First-principles data

Ca₂I₃Br (space group C2/m, No. 12) | DFT (r2SCAN) | mean distance from Br to its 3 nearest neighbours 2.946 Å | mean distance from I to its 3 nearest neighbours 3.137 Å